Computed values

Cu5Mg [No. 189]
functional: MACE-MPA-0 (machine-learned potential)
bulk modulus B0: 97 GPa

V3W2Al [P4/mmm]
functional: PBEsol
bulk modulus B0: 211 GPa